wurtzite aluminum nitride, Be substituting for Al next to Ti substituting for Al, charge +1, spin 1/2, about Cs symmetry, nucleus: N with 3 Al at 1.89 Å, with the most spin; DD-PBE0 on HSE06 geometries; ¹⁴N isotropic hyperfine coupling constant 21.4 MHz; axial part b of the ¹⁴N hyperfine interaction (A∥ = a_iso + 2b) 35.3 MHz; ¹⁴N nuclear quadrupole coupling constant 5.78 MHz; N↑ − N↓ in the atom's Voronoi cell 0.766 electrons